DFT results

| crystal | symmetry | system | functional | remark | result | observed |
|---|---|---|---|---|---|---|
| HfRhScZn | P4mm, no. 99 | (1 1 0) face, 4.6 Å slab | DFT-LDA | - | computed band gap 0.00 eV | - |
| GeNi₂Zn₂ | P3̄m1, no. 164 | - | MACE-MPA-0 (machine-learned potential) | - | volume 14.0 Å³/atom | - |
| orthorhombic-I HfO2 | Pbca | (010) surface, 5.0 Å film | HISS+SOC | - | computed band gap 6.14 eV | bulk HfO2 (amorphous): band gap 5.7 eV (electron energy loss spectroscopy) |
| CuGe₂Pd₈ | Immm, no. 71 | (0 0 1) face, 11.5 Å slab | PET-OMat-S (machine-learned potential) | - | surface energy 1.29 J/m2 | - |
| D03 Fe3Ga | Fm-3m | Mn substituting for Ga, 1 in 8 | DFT (PBEsol) | - | density of states within about 0.4 eV of the Fermi level 1.036 states/eV per atom; spin polarisation near the Fermi level -10.29 %; net spin moment of the cell 47.65 μB; largest spin moment on one atom 2.486 μB | - |
| beta-arsenic(III) telluride | - | manganese at the arsenic position (Mn_As), sublattice concentration 1/14 | r2SCAN+rVV10 | - | lattice constant a 4.037 Å; lattice constant c 29.85 Å; mean distance from the doped site to its 6 nearest neighbours 2.824 Å; change in volume per atom -0.623 % | - |
| CoCu₂Ni₃ | - | film with its surfaces parallel to the (0001) planes, thickness ~12 Å, Pt replacing the outermost Ni atoms | r2SCAN meta-GGA | - | work function 5.49 eV | - |
| InTeS | P21/c | (001) surface, 13.2 Å film | r2SCAN meta-GGA | - | surface energy 0.28 J/m2 | - |
| BaMgS₂ | Pnma, no. 62 | (1 0 0) face, 3.6 Å slab | r2SCAN+SOC | - | electron affinity 1.96 eV | - |
| CrV₇ | I4/mmm, no. 139 | (1 0 0) face, 10.4 Å slab | OFR2 | - | work function 4.80 eV | - |
| β-mercuric sulfide | - | germanium at the mercury position (Ge_Hg), sublattice concentration 1/16 | SevenNet-0+D3(BJ) (machine-learned potential) | - | substitution energy -0.31 eV | - |
| GaIn₂Mg₃ | Cmmm, no. 65 | (0 1 0) face, 13.6 Å slab | DFT-LDA | doubtful: it includes the strain energy of another functional's geometry | surface energy 0.71 J/m2 | - |
| GaGeY | P3m1, no. 156 | (112̄0) face, 6.2 Å slab | r2SCAN meta-GGA | doubtful: the cell's symmetry or starting geometry may have kept it from a lower structure | density of states within about 0.2 eV of the Fermi level 0.542 states/eV per atom | - |
| Ag₆Au₂Sb | Immm, no. 71 | (0 1 0) face, 17.4 Å slab | r2SCAN meta-GGA | - | density of states within about 0.2 eV of the Fermi level 0.303 states/eV per atom | - |
| IrSb₂Zr₆ | P6̄2m, no. 189 | - | optB88-vdW | doubtful: it includes the strain energy of another functional's geometry | formation energy -0.70 eV/atom | - |
| HfFePd6 | P4/mmm | neutral Fe-on-Pd antisite (next to 4 Hf and 8 Pd), 32-atom cell | DFT (PBEsol) | - | density of states within about 0.4 eV of the Fermi level 0.730 states/eV per atom; spin polarisation near the Fermi level -49.52 %; net spin moment of the cell 20.56 μB; largest spin moment on one atom 3.347 μB | - |